Simulation summary

According to r²SCAN on PBEsol geometries, W30Si45C25 as a non-crystalline solid (rapidly cooled from the liquid state) (remark: some light atoms bonded to each other; a learned potential made the glass) has an approximate fractional W character of the projected DOS at ε_F of 78 %, an approximate fractional Si character of the projected DOS at ε_F of 14 % and an approximate fractional C character of the projected DOS at ε_F of 9 %.

According to r²SCAN on PBEsol geometries, randomly placed In atoms on Si sites in NiSi (Pnma) (3.1 per 100 lattice sites, or 6% of the Si sites) has an approximate percentage of the projected density of states at E_F on Ni atoms of 80 %, an approximate percentage of the projected density of states at E_F on Si atoms of 18 % and an approximate percentage of the projected density of states at E_F on In atoms of 2 %.

According to r²SCAN on PBEsol geometries, randomly placed Mg atoms on Mo sites in Mo (Im-3m) (3.0 per 100 lattice sites) has an approximate percentage of the projected density of states at E_F on Mo atoms of 100 % and an approximate percentage of the projected density of states at E_F on Mg atoms of 0.0 %.

At the r²SCAN on PBEsol geometries level, carbon atoms randomly occupying nickel lattice sites in Ni2Al3 (P-3m1) (c = 6.0/100 per lattice site, or 15% relative to Ni sites only) (remark: many defects may have changed form on relaxing; a cell changed shape, which a film might not allow) shows an approximate percentage of the projected density of states at E_F on Al atoms of 18 %, an approximate percentage of the projected density of states at E_F on Ni atoms of 76 % and an approximate percentage of the projected density of states at E_F on C atoms of 6 %.

At the r²SCAN on PBEsol geometries level, palladium atoms randomly occupying rhodium lattice sites in metallic rhodium (Fm-3m) (defect-to-lattice-site ratio 25.0:100) shows an approximate percentage of the projected density of states at E_F on Rh atoms of 79 % and an approximate percentage of the projected density of states at E_F on Pd atoms of 21 %.

At the r²SCAN on PBEsol geometries level, Ru60Al15O25 as a non-crystalline solid (rapidly cooled from the liquid state) (remark: its elements have begun to separate, so it may depend on the cell's size; a learned potential made the glass) shows an approximate fractional Ru character of the projected DOS at ε_F of 98 %, an approximate fractional Al character of the projected DOS at ε_F of 0.0 % and an approximate fractional O character of the projected DOS at ε_F of 2 %.

According to r²SCAN on PBEsol geometries, W54N36O10 as a non-crystalline solid (rapidly cooled from the liquid state) (remark: a learned potential made the glass) has an approximate fractional W character of the projected DOS at ε_F of 90 %, an approximate fractional N character of the projected DOS at ε_F of 8 % and an approximate fractional O character of the projected DOS at ε_F of 2 %.

According to r²SCAN on PBEsol geometries, niobium atoms randomly occupying iridium lattice sites in iridium (Fm-3m) (defect-to-lattice-site ratio 12.0:100) has an approximate percentage of the projected density of states at E_F on Ir atoms of 92 % and an approximate percentage of the projected density of states at E_F on Nb atoms of 8 %.

At the r²SCAN on PBEsol geometries level, Ru60Ta15N25 as a non-crystalline solid (rapidly cooled from the liquid state) (remark: its elements have begun to separate, so it may depend on the cell's size; a learned potential made the glass) shows an approximate fractional Ru character of the projected DOS at ε_F of 88 %, an approximate fractional Ta character of the projected DOS at ε_F of 9 % and an approximate fractional N character of the projected DOS at ε_F of 4 %.

At the GGA-PBEsol level, Ni54Al36N10 as a non-crystalline solid (melt-quenched, aligned starting moments) (remark: a learned potential made the glass) shows an approximate fractional Ni character of the projected DOS at ε_F of 92 %, an approximate fractional Al character of the projected DOS at ε_F of 4 % and an approximate fractional N character of the projected DOS at ε_F of 4 %.

According to r²SCAN on PBEsol geometries, tin atoms randomly occupying tantalum lattice sites in tantalum metal (Im-3m) (defect-to-lattice-site ratio 3.0:100) has an approximate percentage of the projected density of states at E_F on Ta atoms of 99 % and an approximate percentage of the projected density of states at E_F on Sn atoms of 1 %.

According to r²SCAN on PBEsol geometries, W45Si30N25 as a non-crystalline solid (rapidly cooled from the liquid state) (remark: its elements have begun to separate, so it may depend on the cell's size; a learned potential made the glass) has an approximate fractional W character of the projected DOS at ε_F of 88 %, an approximate fractional Si character of the projected DOS at ε_F of 6 % and an approximate fractional N character of the projected DOS at ε_F of 6 %.

According to r²SCAN on PBEsol geometries, amorphous W36Si24C40 (melt-quenched) (remark: some light atoms bonded to each other; a learned potential made the glass) has an approximate fractional W character of the projected DOS at ε_F of 82 %, an approximate fractional Si character of the projected DOS at ε_F of 7 % and an approximate fractional C character of the projected DOS at ε_F of 12 %.

At the r²SCAN on PBEsol geometries level, silver atoms randomly occupying aluminum lattice sites in scandium trialuminide (Pm-3m) (c = 2.9/100 per lattice site, or 4% relative to Al sites only) shows an approximate percentage of the projected density of states at E_F on Sc atoms of 70 %, an approximate percentage of the projected density of states at E_F on Al atoms of 26 % and an approximate percentage of the projected density of states at E_F on Ag atoms of 3 %.

At the r²SCAN on PBEsol geometries level, antimony atoms randomly occupying aluminum lattice sites in copper dialuminide (I4/mcm) (c = 2.9/100 per lattice site, or 4% relative to Al sites only) shows an approximate percentage of the projected density of states at E_F on Cu atoms of 54 %, an approximate percentage of the projected density of states at E_F on Al atoms of 43 % and an approximate percentage of the projected density of states at E_F on Sb atoms of 3 %.

According to r²SCAN on PBEsol geometries, zinc atoms randomly occupying tungsten lattice sites in wolfram (Im-3m) (defect-to-lattice-site ratio 6.0:100) has an approximate percentage of the projected density of states at E_F on W atoms of 98 % and an approximate percentage of the projected density of states at E_F on Zn atoms of 2 %.